First-principles data

Task: estimate the r2SCAN+rVV10 result for SiBS₄ (P1).
Answer: net magnetization 0.00 μB per atom